Calculations on CsCuWSe4 in I-4 (element: Cs) with r2SCAN+rVV10, harmonic yield an RMS displacement of Cs along one axis at 298 K (r2SCAN) of 0.161 Å.